Computed values

According to BEEF-vdW, AuCu3-type YbSn3(1 1 1) (10.7 Å thin film) (remark: doubtful: it includes the strain energy of another functional's geometry) has a surface energy per unit area of 0.50 J/m². At the DFT-PBEsol level, C1 Ta2(10-10) [P-31m] (12.4 Å thin film) shows a surface energy per unit area of 3.66 J/m². At the MACE-MPA-0 (machine-learned potential) level, Cu2 Hf1(10-11) [P6/mmm] (6.7 Å thin film) shows a surface energy per unit area of 1.46 J/m². At the PET-OMat-S (machine-learned potential) level, Co1 Ni1(11-20) [P-6m2] (3.7 Å thin film) shows a surface energy per unit area of 2.49 J/m².